According to PBEsol, GB diffusion of Mn in the Σ5 (210)[001] symmetric tilt GB of fcc Ir (remark: the same calculation in r2SCAN missed its lab check) has a segregation energy referenced to the solute's lowest-energy site in bulk Ir (negative values favor segregation) of -0.06 eV.